Q: What does r2SCAN+D4 give for As at the O position in Ba4O3 (P-43m) (1 out of 12)?
A: The net spin moment of the cell is 1 μB and the largest spin moment on one atom is 0.024 μB.

Task: estimate the vdW-DF-cx result for Lu substituting for Ta in beta-TaNO (P21/c) (25% Lu) (remark: doubtful).
Answer: net spin moment of the cell 0.391 μB and largest spin moment on one atom 0.112 μB

Task: estimate the AM05 result for a neutral P vacancy (site 5 of 6) in Al7P6As (R3m) (56-atom cell) (remark: doubtful: the moment doesn't fit the electron count, so bands are partly filled on this k-mesh).
Answer: net spin moment of the cell 0.556 μB and largest spin moment on one atom 0.029 μB

Task: estimate the SCAN result for Te at the Br position (1-fold site) in InMgBr3 (Pnma) (8.33% Te doping) (remark: doubtful: the moment doesn't fit the electron count, so bands are partly filled on this k-mesh).
Answer: net spin moment of the cell 0.600 μB and largest spin moment on one atom 0.247 μB

Task: estimate the DFT (LDA) result for Ti substituting for Ba in BaNiO3 (P63mc) (1 in 6).
Answer: net spin moment of the cell 2 μB and largest spin moment on one atom 0.400 μB

Task: estimate the DFT-PBEsol result for a neutral vacancy on the Mn sublattice in AlCr3Mn2Se8 (R-3m) (28 atoms per supercell).
Answer: net spin moment of the cell 31 μB and largest spin moment on one atom 4.009 μB

Task: estimate the MS1 result for Cl at the O position (site 3 of 5) in VBiSrO5 (P-1) (1 out of 20).
Answer: net spin moment of the cell 1.001 μB and largest spin moment on one atom 0.398 μB

Q: What does DFT-PBEsol give for neutral interstitial H in Na2K3RbAs2 (P3m1) (32 atoms per supercell) (remark: doubtful)?
A: The net spin moment of the cell is 0.497 μB and the largest spin moment on one atom is 0.057 μB.

Task: estimate the DFT-PBEsol result for Sn at the Ga position in GaCsS3 (P2_1/c) (1 out of 8).
Answer: net spin moment of the cell 1 μB and largest spin moment on one atom 0.173 μB

Task: estimate the mBEEF result for a neutral Cd-on-Al antisite (site 1 of 2) in CdAl2SnO6 (R3) (40-atom cell).
Answer: net spin moment of the cell 1 μB and largest spin moment on one atom 0.122 μB

Q: What does MGGAC give for Pb substituting for Tl in Na2YTlBr6 (R3) (1 in 4)?
A: The net spin moment of the cell is 0.997 μB and the largest spin moment on one atom is 0.379 μB.

Task: estimate the DFT-r2SCAN result for a neutral Na-on-Al antisite in NaAlPb2O6 (R3) (40-atom cell).
Answer: net spin moment of the cell 2 μB and largest spin moment on one atom 0.505 μB